DFT results

With r2SCAN, we obtain for La$_{4}$Cu$_{6}$MnS$_{10}$ (space group P$\bar{1}$, triclinic) an energy of formation of -1.43 eV/atom. Calculations on Ba3SrIr2O9 (space group C2/c) with r2SCAN yield an energy of formation of -2.14 eV/atom. Calculations on La$_{3}$MnGaSe$_{7}$ (space group P6$_{3}$, hexagonal) with r2SCAN+rVV10 yield an energy of formation of -1.81 eV/atom. With r2SCAN, we obtain for CaAu4Sb2 (space group Pnma) an energy of formation of -0.34 eV/atom.